Computed values

| Crystal | Symmetry | Method | Result |
|---|---|---|---|
| CoZn | Pmma, No. 51 | r2SCAN | ε1 at 633 nm -6.1; imaginary part of the dielectric constant at a wavelength of 633 nm 20 |
| K4PdAs2S8 | P-1, No. 2 | r2SCAN+rVV10 | pressure derivative of the band gap -21.8 meV/GPa; calculated derivative of the band gap with respect to ln V 0.40 eV; calculated slope of the minimum direct gap vs. ln(V/V0) 0.40 eV; B 18.5 GPa |